First-principles data

According to r2SCAN meta-GGA, a monoclinic Al3Nb15Sn2(10-1) slab (P2/m) has a surface formation energy of 2.07 J/m2. According to r2SCAN meta-GGA, tetragonal Mn5Nb2Ti3 (P4/mmm) has a maximum magnetic moment on an individual atom of 2.30 Bohr magnetons, a magnetization of 0.20 T and a spin polarization ratio at the Fermi energy (absolute value) of 54 %. According to r2SCAN meta-GGA, trigonal Al2O6W (P321) has a net magnetization of 0.00 μ_B/atom. According to r2SCAN+U, rhombohedral Fe2IrMnO6 (R32) has a formation enthalpy of -1.49 eV/atom.